Simulation summary

Rb2MgPaSe4 (P2/m) by r2SCAN+rVV10 shifted to the HSE06 gap => calculated absorption onset energy minus bandgap 0.43 eV, absorption threshold for vertical transitions at α = 10 μm⁻¹ 4.45 eV, coefficient of direct absorption for 589 nm light 0.073 per μm, ideal solar cell efficiency η (thickness L = 0.5 μm, direct absorption) 10.7 %
NpH2F4 (P2/m) by r2SCAN+rVV10 => ΔEf -2.78 eV/atom
orthorhombic Sr3Cu6Ga5 (Immm) by r2SCAN => g(EF) 0.40 per eV per atom
triclinic KMnBr4 (P-1) by r2SCAN+U+rVV10 => density-of-states mass of conduction electrons 4.7 m_e, effective density of states in the conduction band at 300 K 2.5e+20 cm⁻³, spacing of the two lowest conduction bands in the spin channel of the CBM 2.85 eV, effective hole mass 3.5 m_e, hole density-of-states effective mass 5.2 m_e, effective density of states in the valence band at 300 K 2.9e+20 cm⁻³
RbSrScF6 (Imma) by r2SCAN => effective mass of electrons 2.50 m_e
orthorhombic La2MgH8 (Immm) by r2SCAN => distance between the nearest magnesium and hydrogen atoms 1.98 Å, shortest H–H distance 2.27 Å, distance between the nearest lanthanum and hydrogen atoms 2.36 Å
rhombohedral K4Y3PuSe8 (R-3m) by r2SCAN+rVV10 shifted to the HSE06 gap => calculated absorption onset energy minus bandgap 0.28 eV, absorption threshold for vertical transitions at α = 10 μm⁻¹ 3.87 eV, coefficient of direct absorption for 589 nm light 0.00 per μm, ideal solar cell efficiency η (thickness L = 0.5 μm, direct absorption) 9.6 %
hexagonal Y3Mg3RhAl2 (P-62m) by r2SCAN => occupation n_4d per Y atom 2.2, EF-referenced center of mass of the occupied Y 4d partial DOS -1.44 eV, occupation n_4d per Rh atom 8.8, EF-referenced center of mass of the occupied Rh 4d partial DOS -1.95 eV, occupation n_3p per Al atom 2.9, EF-referenced center of mass of the occupied Al 3p partial DOS -1.41 eV